1. bare w-ZnO(10$\bar{1}$0), ordered monolayer of the amine C18H39N (R-NH2 → RNH2*, R = octadecyl), 2.98 molecules per nm², 1 per cell: optB88-vdW on rev-vdW-DF2 geometries (remark: this kind of calculation missed its lab check; such changes were mostly too negative) change in work function on coating (the step in the vacuum level, with no band bending) -2.05 eV